Calculated properties

The Nb_Na[0] defect in ilmenite-type NbNaO3 in R-3 (pure-element reservoirs, 40-atom supercell) was studied in DFT-PBEsol, where its ΔEf equals 3.10 eV.

Within DFT-r2SCAN, the V_O[0] defect (next to 3 Mg and 3 Zn) in monoclinic Zn2Mg5O7 in C2/m (pure-element reservoirs, 56-atom supercell) is found to have a ΔEf of 5.71 eV.

The V_N[0] defect (site 1 of 4) in trigonal Al3N2P in P3m1 (pure-element reservoirs, 36-atom supercell) was studied in DFT-PBE, where its ΔEf equals 5.19 eV.

The V_Li[0] defect in tetragonal Li2S in I4/mmm (-1% biaxial (001) strain, 48-atom supercell, S-rich conditions) was studied in r2SCAN+D3(BJ) (remark: doubtful: it includes the strain energy of another functional's geometry), where its ΔEf equals 1.43 eV.

The V_In[0] defect in trigonal InAgAu3 in P3m1 (pure-element reservoirs, 30-atom supercell) was studied in SevenNet-l3i5 (machine-learned potential), where its ΔEf equals 1.43 eV.

The Te_Nb[0] defect in hexagonal WNbTe4 in P-6m2 (pure-element reservoirs, 24-atom supercell) was studied in MACE-MPA-0 (machine-learned potential) (remark: doubtful: it includes the strain energy of another functional's geometry), where its ΔEf equals 2.95 eV.

Within rev-vdW-DF2, the Bi_Te[0] defect (next to 3 Bi) in rhombohedral BiSnSbTe4 in R3m (pure-element reservoirs, 28-atom supercell) is found to have a ΔEf of 0.56 eV.

Within r2SCAN+D4, the V_Bi[0] defect (site 6 of 6) in trigonal Bi3TeSe2 in P3m1 (pure-element reservoirs, 36-atom supercell) (remark: doubtful: it includes the strain energy of another functional's geometry) is found to have a ΔEf of 2.46 eV.

Within optB88-vdW, a neutral O interstitial in PbRu3O8 in Cmmm (24-atom cell, from the pure elements) is found to have a ΔEf of 0.84 eV.

Within DFT (LDA), a neutral Mg vacancy (site 1 of 2) in Mg3ZnO4 in P-6m2 (32-atom cell, from the pure elements) (remark: doubtful: it includes the strain energy of another functional's geometry) is found to have a ΔEf of 8.73 eV.

The Cd_Te[0] defect in rhombohedral ZnCdSeTe in R3m (pure-element reservoirs, 28-atom supercell) was studied in DFT-PBE (remark: doubtful: it includes the strain energy of another functional's geometry), where its ΔEf equals 3.46 eV.

A neutral P-on-In antisite (site 2 of 3) in In3Ga3PAs5 in R3 (24-atom cell, from the pure elements) was studied in DFT-PBEsol, where its ΔEf equals 1.67 eV.

The Ta_i[0] defect in monoclinic Ta2LuLaO8 in C2 (pure-element reservoirs, 24-atom supercell) was studied in DFT-PBEsol, where its ΔEf equals 4.55 eV.

Within SevenNet-l3i5 (machine-learned potential), the Sb_Ga[0] defect (site 3 of 6) in triclinic AlGa6As6Sb in P1 (pure-element reservoirs, 28-atom supercell) is found to have a ΔEf of 1.43 eV.

The Si_W[0] defect in tetragonal MoWGeSi3 in P4mm (pure-element reservoirs, 24-atom supercell) was studied in DFT (LDA), where its ΔEf equals 4.59 eV.

The Li_i[0] defect in trigonal Cd6S5Se in P3m1 (pure-element reservoirs, 36-atom supercell) was studied in DFT-PBE (remark: doubtful: it includes the strain energy of another functional's geometry), where its ΔEf equals 0.15 eV.

Within PBE+D3(BJ), a neutral Li interstitial in Al8Se7S in Cm (32-atom cell, from the pure elements) is found to have a ΔEf of -0.44 eV.

A neutral Ni vacancy in TiNi2Al in Fm-3m (32-atom cell, from the pure elements) was studied in DFT-PBEsol, where its ΔEf equals 1.37 eV.

The Al_i[0] defect in monoclinic Al2GaIn2P5 in Cm (pure-element reservoirs, 30-atom supercell) was studied in WC (remark: doubtful: it includes the strain energy of another functional's geometry), where its ΔEf equals 2.52 eV.

The Nb_Al[0] defect (site 2 of 5) in orthorhombic Al5NbTi2 in Pmm2 (pure-element reservoirs, 32-atom supercell) was studied in DFT-PBEsol, where its ΔEf equals 0.92 eV.

The V_Se[0] defect in trigonal MoSSe in P-3m1 (pure-element reservoirs, 24-atom supercell) was studied in r2SCAN+D3(BJ), where its ΔEf equals 2.95 eV.

Within DFT-PBE, the V_Sr[0] defect in cubic TiSrLiH6 in F-43m (pure-element reservoirs, 36-atom supercell) (remark: doubtful: it includes the strain energy of another functional's geometry) is found to have a ΔEf of 0.91 eV.

Within DFT-r2SCAN, the V_C[0] defect (next to 2 Hf and 4 Zr) in cubic Zr3HfC4 in Pm-3m (pure-element reservoirs, 32-atom supercell) is found to have a ΔEf of 1.50 eV.

Within DFT (LDA), the V_Mo[0] defect (site 4 of 4) in trigonal MoSTe in P3m1 (pure-element reservoirs, 36-atom supercell) (remark: doubtful: it includes the strain energy of another functional's geometry) is found to have a ΔEf of 2.66 eV.